Computed values

BLYP predicts that a 2D sheet of InGaSe2 has a calculated lowest direct band-gap energy E_dir of 1.125 eV.